DFT results

When intergranular diffusion of P along the Σ9 (221)[1$\bar{1}$0] symmetric tilt boundary in fcc Ir is calculated with RPBE (remark: the same calculation in r2SCAN missed its lab check), the migration barrier of the pair of substitutional P and a vacancy on Ir sites (along [1-10]) is 1.33 eV, the migration barrier of the pair of substitutional P and a vacancy on Ir sites (along [11-4]) is 1.42 eV, the migration barrier of the P interstitial or interstitialcy (along [1-10]) is 0.74 eV and the migration barrier of the P interstitial or interstitialcy (along [11-4]) is 3.68 eV.